First-principles data

[PET-MAD-S 1.6 (machine-learned potential)] orthorhombic CdPb3SeTe3 (#38): bulk modulus K = 25 GPa
[DFT (PBEsol)] cubic tungsten trisulphide (#221): bulk modulus K = 104 GPa
[DFT (PBEsol)] tetragonal Ag2LaLi (#123): bulk modulus K = 48 GPa
[MACE-MPA-0 (machine-learned potential)] orthorhombic MoIrO5 (#38): bulk modulus K = 151 GPa